| crystal | symmetry | system | functional | remark | energy of substitution [eV] |
|---|---|---|---|---|---|
| beta-gallium(II) selenide | P63/mmc | Ge_{Ga}, (0001)-oriented, in-plane biaxial strain of -0.8%, 1 of 16 sites doped | PBE+D3 | doubtful: it includes the strain energy of another functional's geometry | 1.56 |
| SnHfGe2 | R3m | In_{Hf}, sublattice concentration 1/7 | DFT (PBE) | - | -0.21 |
| NbW2Mo2C5 | P3m1 | Ti_{W} (site 2 of 2), sublattice concentration 1/8 | DFT (PBEsol) | - | 0.44 |
| ordered In0.25Ga0.75Se | - | Ge_{In} in a sheet, sublattice concentration 1/4 | PET-OMat-S (machine-learned potential) | - | 0.71 |
| copper(I) oxide | Pn-3m | P_{O}, sublattice concentration 1/8 | DFT (PBEsol) | - | 2.41 |
| ordered Ge0.375Si0.625 | R3m | Sb_{Ge} (site 3 of 3), sublattice concentration 1/12 | PW91 | doubtful: it includes the strain energy of another functional's geometry | 1.00 |
| silicon carbide | P3m1 | N_{C} (site 4 of 5), sublattice concentration 1/20 | revTPSS | doubtful: it includes the strain energy of another functional's geometry | -0.20 |
| trigonal Te | P3121 | As substituting for Te, 1 in 27 | SevenNet-l3i5+D3(BJ) (machine-learned potential) | - | 0.00 |
| TiSb2 | I4/mcm | Ga substituting for Sb, 1 in 16 | DFT (PBEsol) | - | 0.52 |
| AlCu | P4/mmm | Co substituting for Cu, under +1.5% of biaxial strain in the (001) plane, 1 in 16 | PET-OMat-S (machine-learned potential) | - | -1.15 |
| Ga5AlN6 | P3m1 | P substituting for N (site 1 of 6), 1 in 24 | MACE-MPA-0 (machine-learned potential) | - | 2.77 |
| Ga2NP | P-4m2 | C substituting for N, 1 in 8 | DFT (PBEsol) | doubtful: it includes the strain energy of another functional's geometry | 2.10 |
| RuIr3Ni2Si3 | P3m1 | Al substituting for Ir (next to 3 Ni, 1 Ru and 6 Si), 1 in 12 | PET-OMAD-S (machine-learned potential) | - | 0.76 |
| InSbSTe2 | R3m | Se_{Te} (next to 3 Sb), sublattice concentration 1/14 | r2SCAN+D3(BJ) | - | -0.18 |
| L12-ordered Fe3Pt | - | Cu_{Pt}, sublattice concentration 1/8 | DFT (PBEsol) | - | 0.81 |
| ilmenite magnesium metastannate | - | Cu_{Mg}, sublattice concentration 1/8 | PBE+D3(BJ) | doubtful: it includes the strain energy of another functional's geometry | 5.56 |
| Ga3PAsSb | P3m1 | Te_{Sb}, sublattice concentration 1/4 | PBE+D3(BJ) | doubtful: it includes the strain energy of another functional's geometry | 0.01 |
| NbCu | P63/mmc | Ta_{Nb}, sublattice concentration 1/16 | DFT (PBEsol) | - | 0.03 |
| InGaAl3As5 | R3m | Zn_{Al} (site 3 of 3), sublattice concentration 1/12 | PBE+D3(BJ) | doubtful: it includes the strain energy of another functional's geometry | 1.02 |
| HfSnSi2O8 | Cmm2 | Cl substituting for O (site 4 of 4), 1 in 16 | rSCAN | doubtful: it includes the strain energy of another functional's geometry | 4.54 |
| IrInBi | F-43m | Si_{Bi}, sublattice concentration 1/8 | SevenNet-l3i5 (machine-learned potential) | - | 0.00 |
| InGaAsSb | P3m1 | Se_{Sb}, sublattice concentration 1/9 | DFT (PBE) | - | -0.36 |
| 2H-tungsten disulphide | - | As_{S}, (0001)-oriented, in-plane biaxial strain of +3%, 1 of 16 sites doped | PBE+D3(BJ) | - | 1.97 |
| Ba2ZrRuO6 | P4/mmm | Ca_{Ba}, sublattice concentration 1/8 | DFT (PBEsol) | doubtful | 0.69 |